First-principles data

Ti₅Cu (Cmmm, no. 65), (100) slab, d_slab = 6.0 Å by EAM (force field) → surface energy 1.5 J/m2
Mg₂Pd₁₀Al₃Ga (Amm2, no. 38) by DFT (PBEsol) → volume 15 Å³/atom
SiO₂ (P1, no. 1), point defect Au_Si (site 2 of 4), 1 out of 8 by DFT-LDA → net spin moment of the cell 1 μB, largest spin moment on one atom 0.347 μB
AgCuHgSiSe₄ (I-4, no. 82), point defect In_Hg, 1 out of 4 by vdW-DF2 (remark: doubtful) → net spin moment of the cell 0.017 μB, largest spin moment on one atom 0.003 μB
LiO₃ (Imm2, no. 44), (010) slab, d_slab = 5.0 Å by DFT (PBEsol) → density of states within about 0.2 eV of the Fermi level 0.191 states/eV per atom
Ga₆Te₅Se, free-standing 2D crystal by DFT-LDA (remark: doubtful) → ionization potential 5.3 eV
MgCd2ZnTe2S2 (Cmm2) by DFT (PBEsol) → formation energy -0.6 eV/atom
CoPdZn₆ (P4/mmm, no. 123), point defect Vac_Pd×, cell size N_atoms = 32 by r2SCAN+rVV10 → density of states within about 0.4 eV of the Fermi level 0.468 states/eV per atom